Simulation summary

| Crystal | Space group | System | Method | Remark | Result |
|---|---|---|---|---|---|
| interstitial Ag in amorphous Al₂O₃ | - | charge -1 e, most stable site in each amorphous cell, cell-averaged | r²SCAN | this method missed its lab check; a learned potential made the glass | separation of the silver atom from its closest neighbor 2.42 Å |
| Si | Fd-3m | Ag on Si's site at the Frank partial of interstitial type, Burgers vector 1/3⟨111⟩, line along ⟨110⟩, fault plane (111), core structure: 5/7 ring, with every atom fourfold, one defect per 15.4 Å of line | r²SCAN | - | nearest-neighbor distance of Ag in bulk, q = 0 2.46 Å; Löwdin partial charge of Ag in the bulk for the 0 charge state 0.69 e; Hirshfeld-projected atomic moment of silver in the bulk for defect charge 0 0.48 μB; defect-induced volume change upon relaxation in the bulk, charge 0 4.9 Å³ |